Calculated properties

Calculations on a-Hf0.85Al0.15O1.573N0.235 with r2SCAN+rVV10 (remark: a learned potential made the glass; this method failed its lab check; its conductivities tend to be low) yield an Allen-Feldman thermal conductivity at 300 K of 0.803 W/(m K) and a thermal diffusivity α at 300 K of 0.323 mm²/s. With r2SCAN+rVV10, we obtain for amorphous 65HfO2-35TiO2 (mol%) (remark: a learned potential made the glass; this method failed its lab check; its conductivities tend to be low) an Allen-Feldman thermal conductivity at 300 K of 0.898 W/(m K) and a thermal diffusivity α at 300 K of 0.342 mm²/s.